DFT results

A neutral N vacancy ($\mathrm{V_{N}}$) in Ta$_4$N$_5$ (I4/m, no. 87) (most stable N vacancy, N chemical potential set to that of the pure element) was studied in DFT (r2SCAN) (remark: not checked against measurements), where its energy of formation equals 2.8 eV.